First-principles data

Q: What does PBEsol on HSE06 bands+SOC give for holes in ordered Ga0.875Al0.125P in F-43m (remark: The power factor isn't converged with the carriers' mesh of wavevectors)?
A: The DOS effective mass including valley degeneracy at 300 K is 0.94 m_e, the effective DOS at 300 K is 2.3 ×10¹⁹ per cm³, the modeled Seebeck coefficient at a carrier concentration of 1 × 10¹⁸ cm⁻³ and 300 K is 450 μV/K, the modeled maximum power factor at 300 K is 27 μW/(cm K²), the optical dielectric constant is 9.10 and the static dielectric constant is 11.1.

Q: What does r2SCAN give for ThCu2P2 in P-3m1 (at T = 600 K)?
A: The 50% thermal conductivity accumulation frequency at 100 nm grain size is 69 cm^-1 and the 90% thermal conductivity accumulation frequency at 100 nm grain size is 108 cm^-1.

Q: What does r2SCAN give for CaIn2P2 in P6_3/mmc?
A: The pressure derivative of the highest mode frequency is 5.9 cm-1/GPa, the Grüneisen constant of the highest-frequency vibration is 1.17, the γ_min for phonon modes with ω ≥ 50 cm-1 is 0.6 and the B0 is 60 GPa.

Q: What does r2SCAN give for V5Se4 in C2/m (at T = 600 K)?
A: The κ-weighted median phonon group velocity for transport along the most conductive direction is 2.2 km/s and the median relaxation time τ of the heat carriers in the direction of maximum thermal conductivity is 5.4 ps.